First-principles data

With DFT (r2SCAN), we obtain for Ag2PdF3Br [No. 38] a mean electron effective mass of 0.90 m_e. Calculations on NaClF [No. 139] with DFT-PBEsol yield a mean electron effective mass of 0.89 m_e. Calculations on scandium sesquioxide (Sc2O3) [No. 61] (+1.2% biaxial strain in the (100) plane) with DFT-PBEsol yield a mean electron effective mass of 2.40 m_e. With DFT-PBEsol, we obtain for Cs4Pb4I3Cl9 [No. 6] (remark: doubtful: the result may have an error that comes from the set-up or the analysis) a mean electron effective mass of 0.79 m_e. Calculations on K4Au2PBi [Amm2] (+2% uniaxial strain along [100]) with hybrid DFT (HSE06) yield a mean electron effective mass of 0.40 m_e. With DFT (r2SCAN), we obtain for CaNaAuGeS4 [No. 5] (-1.5% biaxial strain in the (010) plane) a mean electron effective mass of 0.57 m_e. Calculations on SrAl2SnO6 [P-3m1] with vdW-DF3-opt2 yield a mean electron effective mass of 0.37 m_e. With PBEsol+D3(BJ), we obtain for Al2ClBr5 [No. 6] a mean electron effective mass of 0.61 m_e. With TASK, we obtain for B6As5Sb [No. 6] (-2% biaxial strain in the (100) plane) a mean electron effective mass of 0.28 m_e. Calculations on SrHOF [No. 186] with r2SCAN+D3(BJ) yield a mean electron effective mass of 0.51 m_e. Calculations on As2SSe2 [C2/m] (at 0.5 GPa) with HSE06+D3(BJ) yield a mean electron effective mass of 0.17 m_e. Calculations on AgCuAl2S4 [No. 121] (+1.5% biaxial strain in the (001) plane, other dimensions held) with DFT (r2SCAN) yield a mean electron effective mass of 0.24 m_e. With MVS, we obtain for C5H9NSe3S [No. 1] a mean electron effective mass of 1.87 m_e. In the lab, WO3 (P21/c) shows an electron mass of 0.9 m_e (298 K, approximate value). With AM05, we obtain for hexagonal tungstia [No. 191] a mean electron effective mass of 0.23 m_e. With DFT-PBEsol, we obtain for PbTaNbV2O11 [No. 160] (+1% biaxial strain in the (0001) plane) a mean electron effective mass of 0.89 m_e. With LDA+U, we obtain for MgZnO2 [No. 156] (-3% uniaxial strain along [11-20]) a mean electron effective mass of 0.28 m_e.